{"formula": "CdZnMg2O4", "sg": "#82", "xc": "DFT (LDA)", "harmonic average of the effective mass of holes over crystal directions [m_0]": 0.910, "largest normal-mode wavenumber at the simulation cell's Brillouin-zone center [cm⁻¹]": 574.0, "energy of mixing ΔE_mix (reference states: MgCdO2 and MgZnO2, both in space group I-42d) [meV per atom]": 10.01}
{"formula": "Sr2CdI6", "sg": "C2/m", "xc": "DFT-r2SCAN", "harmonic average of the effective mass of holes over crystal directions [m_0]": 0.776}
{"formula": "H2InI3Br2", "sg": "#1", "xc": "HSE06+D3(BJ)", "remark": "doubtful", "harmonic average of the effective mass of holes over crystal directions [m_0]": 1.873}
{"formula": "La2SeSHF", "sg": "#187", "case": "superlattice, 2/2 stacking", "xc": "DFT-PBEsol", "harmonic average of the effective mass of holes over crystal directions [m_0]": 1.686, "G_Hill [GPa]": 50.34, "Hill-averaged Young's modulus [GPa]": 126.6, "c11 [GPa]": 172.6, "c12 [GPa]": 71.06, "c13 [GPa]": 49.13}